DFT results

MACE-MPA-0 (machine-learned potential) gives IrRhAl (P3m1) a shear modulus (Hill average) of 96.85 GPa, a Young's modulus (Hill average) of 253.7 GPa, an elastic constant C11 of 361.6 GPa, an elastic constant C12 of 145.8 GPa, an elastic constant C13 of 143.7 GPa and an elastic constant C33 of 410.9 GPa.